DFT results

crystal & space group & theory & remark & formation energy [eV per atom] & observed \\
\hline
ordered In$_{0.5}$Ga$_{0.5}$S & P4/mmm, #123 & DFT (PBE) & - & -0.39 & - \\
silver copper nickel oxide AgCuNi$_{2}$O$_{4}$ & P6$_{3}$/mmc, #194 & PBE+U & - & -0.91 & - \\
ordered In$_{0.25}$Ga$_{0.75}$Se & P3m1, #156 & optB88-vdW & doubtful: it includes the strain energy of another functional's geometry & -0.55 & - \\
NaH$_{4}$GaO$_{4}$ & P2/m, #10 & PBE+D3 & - & -1.33 & - \\
hafnium niobium titanium oxide Hf$_{2}$NbTiO$_{8}$ & P-42m, #111 & r2SCAN+rVV10 & doubtful: it includes the strain energy of another functional's geometry & -3.50 & - \\
antimony(III) sulfide & C2/m, #12 & PBE+D4 & - & -0.32 & Sb2S3 (stibnite, Pnma): formation enthalpy -151.4 kJ/mol, or -0.3138 eV/atom (298.15 K) \\
hafnium platinum selenide HfPtSe$_{4}$ & P2/m, #10 & rev-vdW-DF2 & doubtful: it includes the strain energy of another functional's geometry & -0.81 & - \\
ordered PtS$_{0.5}$Se$_{1.5}$ & P-1, #2 & PET-MAD-S 1.6 (machine-learned potential) & doubtful: it includes the strain energy of another functional's geometry & -0.43 & - \\
MoNbS$_{2}$Se$_{2}$ & P-6m2, #187 & MACE-MPA-0 (machine-learned potential) & doubtful: it includes the strain energy of another functional's geometry & -0.79 & - \\
PbSnSTe & Pmmn & DFT (LDA) & doubtful: it includes the strain energy of another functional's geometry & -0.38 & - \\
B3InN2As2 & P3m1 & DFT (PBEsol) & - & 0.13 & - \\
ZrSiO4 & P2/c & DFT (PBE) & - & -2.82 & ZrSiO4 (zircon, I41/amd): formation enthalpy -3.5125 eV/atom \\
AgBiSSe & P2$_{1}$/m, #11 & DFT (PBEsol) & - & -0.26 & - \\
tantalum niobium phosphide TaNb$_{2}$P$_{3}$ & P-6m2, #187 & DFT (PBE) & doubtful & -1.01 & - \\
HfNbO4 & I-4m2 & DFT (PBE) & doubtful: it includes the strain energy of another functional's geometry & -2.94 & - \\
Si3GeTa2 & F222 & DFT (PBE) & - & 0.21 & - \\